Computed values

## gallium arsenide, Ta on the Ga site (TaGa), charge +1, spin 1/2, about D2d symmetry, nucleus: As with 4 Ga at 2.45 to 2.46 Å, 4.73 Å from the atom with the most spin, mean of 4 alike
r2SCAN on HSE06 geometries results
quadrupole coupling eQVzz/h of ⁷⁵As: -4.16 MHz
net spin on the atom (in its Voronoi cell): 0.004 electrons